Task: estimate the PBEsol result for NaScSSe [P3m1].
Answer: m$_e$* 1.18 mₑ

Q: What does r²SCAN give for Na$_4$BaAs$_2$ [R$\bar{3}$m]?
A: The m$_e$* is 0.13 mₑ.